DFT results

MACE-MPA-0+D3(BJ) (machine-learned potential) gives ScAlN2 in C2/m (+3% shear strain between [010] and [100]) an energy relative to the unstrained cell of 3.287 meV/atom and a shear stress of 3.577 GPa. DFT-PBEsol gives orthorhombic GeIrPdSi in Pmn2$_1$, #31 a density of 11.11 g/cm³, a mean distance to the nearest neighbour of 2.433 Å, a lattice constant a of 3.555 Å, a lattice constant b of 5.491 Å, a lattice constant c of 6.114 Å and a mean distance from the Pd site to its 10 nearest neighbours of 2.672 Å. PET-MAD-S 1.6 (machine-learned potential) gives orthorhombic Al$_4$As$_3$P in Amm2, #38 a lowest optical phonon at the zone centre (negative if imaginary) of 75.34 cm⁻¹. rev-vdW-DF2 gives hexagonal LaZn$_3$Si$_2$ (lanthanum zinc silicide) in P6/mmm, #191 (starting from the P63/mcm structure) (remark: doubtful: it includes the strain energy of another functional's geometry) a formation energy of -0.2 eV/atom. MACE-MPA-0 (machine-learned potential) predicts that orthorhombic SnGe$_7$ (tin germanide) in Pmm2, #25 has a volume of 25 Å³/atom. DFT (r2SCAN) predicts that tetragonal Ru-Pt-Ni-Al compound Ru$_4$Pt$_2$NiAl$_7$ in P4mm, #99 (-0.8% uniaxial strain parallel to [110]) has a lattice constant a of 3.010 Å, a lattice constant c of 20.51 Å, a density of 9.310 g/cm³, a mean distance to the nearest neighbour of 2.540 Å, a shortest distance from Pt to its first shell of neighbours of 2.603 Å and a longest distance from Pt to its first shell of neighbours of 3.010 Å. hybrid DFT (HSE06) predicts that orthorhombic LaNO$_2$Ti in Pmma, #51 (pressurized to 15 GPa) has a calculated band gap of 1.7 eV. MACE-MPA-0+D3(BJ) (machine-learned potential) predicts that tetragonal NaScO$_2$ (sodium scandium oxide) in I4$_1$/amd, #141 has a formation energy of -3.0 eV/atom. DFT-PBEsol predicts that hexagonal C$_2$GeSn$_3$ in P6$_3$mc, #186 ((11-20)-plane biaxial strain: -1.5%) (remark: doubtful) has an energy relative to the unstrained cell of 5.293 meV/atom. DFT-PBEsol predicts that hexagonal WCr$_3$N$_4$ (tungsten chromium nitride) in P-6m2, #187 (under biaxial strain of -2.4% in the (11-20) plane, other dimensions fixed) (remark: doubtful) has a density of states within about 0.2 eV of the Fermi level of 0.622 states/eV per atom. DFT-PBE predicts that hexagonal GaNbC$_2$ (gallium niobium carbide) in P6$_3$mc, #186 has a lowest optical phonon at the zone centre (negative if imaginary) of 88.11 cm⁻¹. MACE-MPA-0 (machine-learned potential) predicts that monoclinic Pb$_3$Hg$_2$Te$_5$ (lead mercury telluride) in C2/m, #12 has a volume of 33 Å³/atom. DFT-PBEsol gives rhombohedral Cu-Ni-Ag compound Cu$_2$NiAg in R3m, #160 a calculated band gap of 0.0 eV. As measured, unstrained F2Mg (P42/mnm) has an optical gap of 11.8 eV (single crystal, approximate one-photon absorption edge). DFT (LDA) gives tetragonal F$_2$Mg ((001)-plane biaxial strain: +0.5%) a calculated band gap of 6.7 eV. DFT-PBE predicts that Fe2CoPd in P4/mmm has a volume of 13 Å³/atom. hybrid DFT (HSE06) gives a 2D form of InTe (indium telluride) (biaxial strain ε$_∥$ = +0.5%) a calculated band gap of 1.9 eV.